DFT results

We ran transition-state theory on optB88-vdW//r2SCAN+rVV10 on the reaction O-H* + HfI4 → O-HfI3* + HI at a full inhibitor layer of butylphosphonic acid (bound by BuPO3H2 + OH* → PC4H10O3* + H2O; 3.4 per nm²), less one molecule per cell, on non-crystalline SiO2 with 4.1 surface OH groups per square nanometer (cell footprint 1.45 nm², gas pressure set to 10 Pa) (remark: not checked against measurements; an unconfirmed saddle; one patch of a glass that a learned potential made; the slab has a lower form; with estimated vibrations) and found that its log10[k(250 °C)/s⁻¹] for the adsorbed precursor state reacting is -1.0.
When the reaction [C4H7O2]* + Ru(EtCp)2 → EtCp* + [C4H7O2]Ru(EtCp) (Ru(EtCp)2 = bis(ethylcyclopentadienyl)ruthenium) at a full inhibitor layer of butanoic acid (bound by nPrCOOH + NH2* → C4H7O2* + NH3; 4.3 per nm²), less one molecule per cell, on amorphous Si3N4 with 4.3 NH2 and 4.3 NH per nm² (1.16 nm² cell, gas at 10 Pa) is calculated with transition-state theory on HSE06-D3(BJ)//r2SCAN+rVV10 (remark: not checked against measurements; from a constrained structure, not a true saddle; its edge-sharing tetrahedra may be unusually reactive; one patch of a glass that a learned potential made; the slab has a lower form; with estimated vibrations), the log10[k(250 °C)/s⁻¹] for the adsorbed precursor state reacting is -40.7.
We ran transition-state theory on optB88-vdW//r2SCAN+rVV10 on the reaction MoO2Cl2 → MoO2Cl* + Cl* at a full inhibitor layer of acetylacetone (enol) (bound by Hacac → C5H7O2* + ½ H2; 3.3 per nm²), less one molecule per cell, on bare Mo(110) (1.54 nm² cell, gas at 10 Pa) (remark: not checked against measurements; from a constrained structure, not a true saddle; its electronic state is in doubt; with estimated vibrations) and found that its log10[k(400 °C)/s⁻¹] for the adsorbed precursor state reacting is 7.7.
We ran transition-state theory on rev-vdW-DF2//r2SCAN+rVV10 on the reaction MoO2Br2 → MoOBr2* + O* on bare ruthenium(0001) (cell footprint 1.01 nm², gas pressure set to 10 Pa) (remark: this method missed its lab check on sticking probabilities; a higher saddle may lie on the way; a lower path may exist; a structure isn't fully relaxed; the adsorbed molecule has a nearly broken bond; with estimated vibrations) and found that its log10[k(250 °C)/s⁻¹] for the adsorbed precursor state reacting is -0.8.
When the reaction aniline → NHPh* + H* (by N-H scission, on the surface's metal atoms) on bare tetragonal W2N(001), of the β-Mo2N type (cell footprint 1.46 nm², gas pressure set to 10 Pa) is calculated with transition-state theory on optB88-vdW//r2SCAN+rVV10 (remark: r2SCAN+rVV10 missed its lab check on sticking probabilities; its electronic state is in doubt; the slab has a lower form; with estimated vibrations), the log10[k(250 °C)/s⁻¹] for the adsorbed precursor state reacting is 3.9.
When the reaction [C5H7O2]* + Hf(NEtMe)4 → NEtMe* + [C5H7O2]Hf(NEtMe)3* (Hf(NEtMe)4 = tetrakis(ethylmethylamido)hafnium) at a full inhibitor layer of acetylacetone (enol) (bound by Hacac + OH* → C5H7O2* + H2O; 3.3 per nm²) on non-crystalline HfO2 with 6.7 surface OH groups per square nanometer (cell footprint 1.19 nm², gas pressure set to 10 Pa) is calculated with transition-state theory on ωB97M-V//r2SCAN+rVV10 (remark: not checked against measurements; a higher saddle may lie on the way; an unconfirmed saddle; crowded by its periodic images; one patch of a glass that a learned potential made; with estimated vibrations), the log10[k(250 °C)/s⁻¹] for the adsorbed precursor state reacting is -12.4.
We ran transition-state theory on rev-vdW-DF2//r2SCAN+rVV10 on the reaction Zr(NMe2)4 → C8H23N4Zr* + H* (by C-H scission, on the surface's metal atoms; Zr(NMe2)4 = tetrakis(dimethylamido)zirconium) at a full inhibitor layer of acetic acid (bound by AcOH → C2H3O2* + ½ H2; 5.6 per nm²) on pristine TiN(100) (cell footprint 1.78 nm², gas pressure set to 10 Pa) (remark: not checked against measurements; from a constrained structure, not a true saddle; its electronic state is in doubt; with estimated vibrations) and found that its log10[k(250 °C)/s⁻¹] for the adsorbed precursor state reacting is -20.7.
We ran transition-state theory on optB88-vdW//r2SCAN+rVV10 on the reaction Hf(NEtMe)4 → Hf(NEtMe)3* + NEtMe* (Hf(NEtMe)4 = tetrakis(ethylmethylamido)hafnium) at a full inhibitor layer of butylphosphonic acid (bound by BuPO3H2 → PC4H10O3* + ½ H2; 5.4 per nm²) on bare copper(111) (cell footprint 1.48 nm², gas pressure set to 10 Pa) (remark: not checked against measurements; a surface atom is drawn up, over an unknown barrier; from a constrained structure, not a true saddle; its electronic state is in doubt; with estimated vibrations) and found that its log10[k(250 °C)/s⁻¹] for the adsorbed precursor state reacting is -22.7.
We ran transition-state theory on HSE06-D3(BJ)//r2SCAN+rVV10 on the reaction MoCl5 → MoCl4* + Cl* at a full inhibitor layer of 1,3-diisopropylimidazol-2-ylidene (bound by IiPr → IiPr*; 0.9 per nm²) on non-crystalline Al2O3 with 7.2 surface OH groups per square nanometer (cell footprint 1.11 nm², gas pressure set to 10 Pa) (remark: not checked against measurements; from a constrained structure, not a true saddle; one patch of a glass that a learned potential made; the slab has a lower form; with estimated vibrations) and found that its log10[k(400 °C)/s⁻¹] for the adsorbed precursor state reacting is 5.6.
When the reaction Si(nPr)(OMe)3 → Si(nPr)(OMe)2* + OMe* (Si(nPr)(OMe)3 = trimethoxy(propyl)silane) on amorphous TiO2 with 4.1 OH per nm² (1.46 nm² cell, gas at 10 Pa) is calculated with transition-state theory on HSE06-D3(BJ)//r2SCAN+rVV10 (remark: r2SCAN+rVV10 missed its lab check on sticking probabilities; one patch of a glass that a learned potential made), the log10[k(250 °C)/s⁻¹] for the adsorbed precursor state reacting is 7.3.
When the reaction O-H* + Hf(MeCp)2Me2 → O-Hf(MeCp)Me2* + MeCpH (Hf(MeCp)2Me2 = dimethylbis(methylcyclopentadienyl)hafnium) on non-crystalline Ta2O5 with 4.7 surface OH groups per square nanometer (cell footprint 1.27 nm², gas pressure set to 10 Pa) is calculated with transition-state theory on ωB97M-V//r2SCAN+rVV10 (remark: r2SCAN+rVV10 missed its lab check on sticking probabilities; one patch of a glass that a learned potential made; the slab has a lower form; with estimated vibrations), the log10[k(250 °C)/s⁻¹] for the adsorbed precursor state reacting is -2.4.